Simulation summary

Within r2SCAN+rVV10, a cubic TiN(100)/trigonal CaCd2Sb2(10-11) junction is found to have a shortest distance across the interface of 2.54 Å and an interface dipole potential step ΔV of -0.588 eV.
a hexagonal WC(10-10)/cubic ZrN(100) junction was studied in r2SCAN+rVV10, where its separation work equals 3.09 J/m², its shortest distance across the interface equals 2.26 Å and its V_CPD equals 3.24 eV.
orthorhombic Ti6SnN3 in #63 was studied in DFT (r2SCAN), where its maximum on-site magnetic moment equals 0.54 μB, its μ_0M_s equals 0.00 T, its unsigned degree of spin polarisation at EF equals 0.00 % and its energy of the lowest non-ferromagnetic order relative to the ferromagnetic state equals -20 meV per magnetic atom.
Experiment gives Au on InP a Schottky barrier for electrons of 0.52 eV (300 K, n-type, vacuum-cleaved surface, photoelectric) and a Schottky barrier for holes of 0.76 eV (298 K, vacuum-cleaved surface, capacitance intercept). Within r2SCAN with HSE06 band edges, the Au/InP(100) interface (remark: this method failed a lab check: a barrier's change between two contacts on one III–V crystal; this method failed a lab check: a barrier's change between two nitrides or other such compounds on Si or Ge) is found to have a ΦBn of 0.498 eV and a ΦBp of 0.838 eV.